HSE06 hybrid DFT run on O on N's site in a stack of orthorhombic Hf0.5Zr0.5O2 between TiN(111) electrodes with 5.6 more O per nm², 3.5 Å deep in the electrode from interface 1, site with 6 Ti nearest neighbours, areal density 6.3×10¹³ cm⁻² (remark: one site in one model; run without spin; only its sign was checked against measurements) finished: Δφ_bn (positive if EWF rises) = -0.02 eV
ωB97M-V//ωB97X-D3(BJ) run on the gas-phase dissociation GeEtCl2 → GeCl2 + C2H5 (remark: not checked against measurements) finished: bond strength (BDE, 0 K) = 1.11 eV
HISS run on Si3≡Si• dangling bond near the SiO2/Si(001) interface, model 3, 0.8 Å into the Si from interface 2, total charge +1, reaction: Si-H + H on an anion → bare Si + H2 (remark: one path at one site in one model; the H2 is bound to the site; the reactants have a lower arrangement; the same calculation in HSE06 missed its lab check) finished: forward activation energy = 0.37 eV, energy of the final state relative to the initial state = 0.06 eV
r2SCAN meta-GGA run on amorphous Ga2O3 (a-Ga2O3), Ga atom (bonded to 4 O; to 5 O without the defect; 3.82 Å from the defect) at an O vacancy (charge +2; the missing O was bonded to 3 Ga; nearest metals Ga at 2.4 Å, Ga at 2.4 Å, Ga at 3.0 Å, Ga at 3.2 Å and Ga at 3.5 Å) (remark: such values missed their lab check; a learned potential made the glass; includes a lasting rearrangement of the glass) finished: quadrupole interaction constant C_Q of the ⁷¹Ga nucleus = 18.1 MHz, η (EFG) = 0.83